Simulation summary

formula & space group & case & functional & remark & formation energy [eV] \\
\hline
TaWMo$_{4}$Al$_{2}$ & R$\bar{3}$m & neutral Al antisite on the Mo site (Al$_{Mo}$) (8-fold site), 32-atom supercell, referenced to the pure elements & HSE06 & doubtful: it includes the strain energy of another functional's geometry & -1.22 \\
Sr2Zn3Al4Si & P-4m2 & neutral Si interstitial, 30-atom cell, from the pure elements & r2SCAN-L & doubtful: it includes the strain energy of another functional's geometry & 2.80 \\
MgZr$_{3}$Ni$_{8}$ & Cm & neutral Mg antisite on the Zr site (Mg$_{Zr}$) (next to 1 Mg, 12 Ni and 3 Zr), 36-atom supercell, referenced to the pure elements & PBEsol & doubtful: it relaxed to a cell whose proportions differ from the given one's by over 8% & 0.76 \\
TaHfS₂Se₂ & P3m1 & S_Se (q = 0) defect (next to 3 Hf), 24-atom supercell, referenced to the pure elements & PET-OMat-S (machine-learned potential) & doubtful: it includes the strain energy of another functional's geometry & -0.49 \\
Sr$_{3}$BiS$_{4}$ & I4/mmm & neutral S vacancy defect (Vac$_{S}$) (next to 1 Bi and 5 Sr), 32-atom supercell, referenced to the pure elements & r²SCAN & doubtful & 2.59 \\
Zn6SeTe5 & Cm & neutral Se-on-Te antisite (site 4 of 5), 36-atom cell, from the pure elements & r²SCAN & - & -0.43 \\
In$_{6}$N$_{2}$P$_{3}$As & Cm & neutral P vacancy defect (Vac$_{P}$) (site 1 of 2), 36-atom supercell, referenced to the pure elements & r²SCAN & - & 1.90 \\
Pb$_{3}$Ga$_{3}$Ge$_{2}$SbO$_{14}$ & P321 & neutral Sb antisite on the Ga site (Sb$_{Ga}$), 46-atom supercell, referenced to the pure elements & PBEsol & - & 2.71 \\
Mg$_{3}$Ir$_{2}$PtIn$_{3}$ & P$\bar{6}$2m & neutral Mg vacancy defect (Vac$_{Mg}$), 27-atom supercell, referenced to the pure elements & HSE06 & doubtful: it includes the strain energy of another functional's geometry & 1.70 \\
La$_{8}$Ge$_{5}$Sn & I$\bar{4}$ & neutral Ge self-interstitial (Ge$_{i}$), 28-atom supercell, referenced to the pure elements & r²SCAN & - & 0.77 \\
Zn$_{3}$InFeO$_{6}$ & R3m & neutral O vacancy defect (Vac$_{O}$) (site 5 of 6), 33-atom supercell, referenced to the pure elements & PBEsol & not the ground state & 4.16 \\
TaMo$_{15}$ & Pm$\bar{3}$m & neutral Mo vacancy defect (Vac$_{Mo}$) (site 3 of 4), in the tantalum-rich limit, using a cell of 32 atoms & r²SCAN & - & 3.49 \\
TaMnFeSn & F$\bar{4}$3m & neutral Mn vacancy defect (Vac$_{Mn}$), 32-atom supercell, referenced to the pure elements & r2SCAN+rVV10 & doubtful: the cells may differ in a second way, such as a distortion that only some of them made, so their differences needn't come from the stated change & 0.96 \\
Ga$_{4}$Al$_{3}$P$_{4}$As$_{3}$ & R3m & neutral Al vacancy defect (Vac$_{Al}$) (site 1 of 3), 42-atom supercell, referenced to the pure elements & LDA & doubtful: it includes the strain energy of another functional's geometry & 5.12 \\
TiMo$_{3}$C$_{2}$N$_{2}$ & P3m1 & neutral Ti antisite on the Mo site (Ti$_{Mo}$) (site 1 of 3), 32-atom supercell, referenced to the pure elements & PBEsol & - & -0.92 \\
Sr$_{3}$Al$_{2}$SnO$_{9}$ & P$\bar{3}$m1 & neutral Sr vacancy defect (Vac$_{Sr}$) (site 2 of 2), 45-atom supercell, referenced to the pure elements & PBEsol & - & 9.19 \\